First-principles data

Task: estimate the r2SCAN+rVV10//rev-vdW-DF2 result for H transfer to the surface (SiH2Cl2* → SiHCl2* + H*) on the Si-terminated (112) slab of tetragonal WSi2 with a preadsorbed Br layer of 6.4 atoms nm⁻² (1.24 nm² cell) (remark: the same calculation in rev-vdW-DF2 missed its lab check on clean surfaces' barriers; the layer has a lower arrangement that the search missed; the barrier may be too high, as the path starts above the reactants' lowest state; the surface itself rearranges; the layer rearranges into a higher form than its reference, and a lower one may exist).
Answer: apparent activation energy relative to the gas-phase reactant 1.42 eV

Task: estimate the optB88-vdW//rev-vdW-DF2 result for the reaction Ti(N(CH3)2)3(Cp)* → Ti(N(CH3)2)3* + (Cp)* on Si-terminated C54-TiSi2(111) precovered with 8.8 Cl per nm² (1.82 nm² cell) (remark: the same calculation in rev-vdW-DF2 missed its lab check on clean surfaces' barriers; the surface itself rearranges; counts from the reactant's rearranged layer; may include a further rebuilding of the surface; a lower path may have been missed).
Answer: apparent activation energy relative to the gas-phase reactant 0.58 eV

Task: estimate the RPBE//rev-vdW-DF2 result for the surface reaction CH3CH2OH_ads → CH3CH2O_ads + H_ads on Mo(110) with 10.7 × 10¹⁴ cm⁻² of preadsorbed O (1.12 nm² cell) (remark: the layer has a lower arrangement that the search missed; any barrier to entering the layer is left out).
Answer: apparent activation energy relative to the gas-phase reactant 0.60 eV

Q: What does optB88-vdW//rev-vdW-DF2 give for the reaction Ru(C6H6)(tmm)* → Ru(cyclo[CCHCHCHCHCH])(tmm)* + H* on Ru(0001) precovered with 10.1 O per nm² (1.59 nm² cell, tmm: trimethylenemethane) (remark: the same calculation in rev-vdW-DF2 missed its lab check on clean surfaces' barriers; any barrier to entering the layer is left out)?
A: The apparent activation energy relative to the gas-phase reactant is -0.20 eV.

Q: What does rev-vdW-DF2 give for the reaction Ni(tmeda)Cl2* → Ni(tmeda)Cl* + Cl* on Ni/Si-terminated NiSi(111) precovered with 3.9 I per nm² (1.54 nm² cell, tmeda: tetramethylethylenediamine) (remark: this method missed its lab check on clean surfaces' barriers; any barrier to entering the layer is left out)?
A: The apparent activation energy relative to the gas-phase reactant is -1.20 eV.

Task: estimate the RPBE//rev-vdW-DF2 result for the reaction HCOOH* → HCO* + OH* on Rh(211) precovered with 1.7 (MeCp) per nm² (1.78 nm² cell) (remark: the layer has a lower arrangement that the search missed; any barrier to entering the layer is left out).
Answer: apparent activation energy relative to the gas-phase reactant 0.21 eV

Task: estimate the optB88-vdW//rev-vdW-DF2 result for the reaction Mo((CH3)3CN)2(N(CH3)2)2* → Mo((CH3)3CN)2(CH3NCH2)(N(CH3)2)* + H* on Si-terminated tetragonal MoSi2(112) precovered with 4.8 Cl per nm² (1.65 nm² cell) (remark: the same calculation in rev-vdW-DF2 missed its lab check on clean surfaces' barriers; the surface itself rearranges; the layer rearranges into a higher form than its reference, and a lower one may exist; any barrier to entering the layer is left out).
Answer: apparent activation energy relative to the gas-phase reactant -0.37 eV

Task: estimate the optB88-vdW//rev-vdW-DF2 result for (CH3)3CNH2* → CH3C(CH2)(CH3)NH2* + H* on Ir(111) at a MeCp precoverage of 1.9 nm⁻² (1.61 nm² cell) (remark: the same calculation in rev-vdW-DF2 missed its lab check on clean surfaces' barriers; any barrier to entering the layer is left out).
Answer: apparent activation energy relative to the gas-phase reactant -0.41 eV

Q: What does RPBE//rev-vdW-DF2 give for the reaction Si3H8* → SiH3SiH2SiH2* + H* on Si-terminated CoSi2(111) precovered with 4.0 (Cp) per nm² (1.49 nm² cell) (remark: the layer has a lower arrangement that the search missed)?
A: The apparent activation energy relative to the gas-phase reactant is 2.30 eV.

Task: estimate the r2SCAN+rVV10//rev-vdW-DF2 result for the reaction SiH3N(CH3)2* → N(CH3)2* + SiH3* on Ni-terminated δ-Ni2Si(100) (axes b < a < c) precovered with 22.9 Ni per nm² (1.05 nm² cell) (remark: the same calculation in rev-vdW-DF2 missed its lab check on clean surfaces' barriers; may include the slab's own magnetism).
Answer: apparent activation energy relative to the gas-phase reactant -0.82 eV and difference in gas-referenced transition-state energy between the covered and clean surfaces (covered − clean) 0.81 eV

Task: estimate the r2SCAN+rVV10//rev-vdW-DF2 result for the reaction HCl* → Cl* + H* on Si-terminated NbSi2(10-12) precovered with 5.2 Cl per nm² (1.53 nm² cell) (remark: the same calculation in rev-vdW-DF2 missed its lab check on clean surfaces' barriers; any barrier to entering the layer is left out).
Answer: apparent activation energy relative to the gas-phase reactant -0.04 eV

Q: What does RPBE//rev-vdW-DF2 give for the reaction Cu(hfac)(cod)* → Cu(cod)* + hfac* on Al-terminated θ-CuAl2(001) precovered with 15.9 Al per nm² (1.83 nm² cell, cod: 1,5-cyclooctadiene, hfac: hexafluoroacetylacetonate) (remark: the saddle has no imaginary mode on a rigid slab)?
A: The apparent activation energy relative to the gas-phase reactant is -0.72 eV.

Task: estimate the optB88-vdW//rev-vdW-DF2 result for the reaction Rh(CH2CHCH2)(CO)2* → Rh(CH2CHCH)(CO)2* + H* on Si-terminated MnP-type RhSi(011) (axes b < a < c) precovered with 20.2 Rh per nm² (1.58 nm² cell) (remark: the same calculation in rev-vdW-DF2 missed its lab check on clean surfaces' barriers; the barrier may be too high, as the path starts above the reactants' lowest state).
Answer: apparent activation energy relative to the gas-phase reactant -3.49 eV

Task: estimate the optB88-vdW//rev-vdW-DF2 result for the reaction AlH3(N(CH3)3)* → AlH2(N(CH3)3)* + H* on Al/Sc-terminated Al3Sc(111) precovered with 2.5 Me-amd per nm² (2.03 nm² cell, Me-amd: N,N'-dimethylacetamidinate) (remark: the same calculation in rev-vdW-DF2 missed its lab check on clean surfaces' barriers; the layer rearranges into a higher form than its reference, and a lower one may exist).
Answer: apparent activation energy relative to the gas-phase reactant -1.13 eV

Task: estimate the r2SCAN+rVV10//rev-vdW-DF2 result for the reaction SiCl2I2* → SiClI2* + Cl* on Si/Ti-terminated Ti5Si3(0001) (remark: the same calculation in rev-vdW-DF2 missed its lab check; run without spin, with rev-vdW-DF2's change with spin added; the program warned about an electronic state; it probably has a faster way to split; only an estimate, as no saddle converged; a reactant or product has no intact minimum).
Answer: apparent activation energy relative to the gas-phase reactant -2.88 eV

Task: estimate the r2SCAN+rVV10//rev-vdW-DF2 result for the reaction RuCl4* → RuCl3* + Cl* on Ru/Si-terminated CsCl-type RuSi(110) precovered with 4.1 N(CH3)2 per nm² (0.97 nm² cell) (remark: the same calculation in rev-vdW-DF2 missed its lab check on clean surfaces' barriers; the saddle has no imaginary mode on a rigid slab; the surface itself rearranges; the layer rearranges into a higher form than its reference, and a lower one may exist; any barrier to entering the layer is left out; may be bound too weakly, as this method favours another spin).
Answer: apparent activation energy relative to the gas-phase reactant -1.27 eV

Task: estimate the rev-vdW-DF2 result for the reaction Ru(EtCp)2* → Ru(cyclo[C(CHCH3)CHCHCHCH])(EtCp)* + H* on Al-terminated RuAl(100) precovered with 13.6 H per nm² (1.61 nm² cell) (remark: this method missed its lab check on clean surfaces' barriers; any barrier to entering the layer is left out).
Answer: apparent activation energy relative to the gas-phase reactant -0.47 eV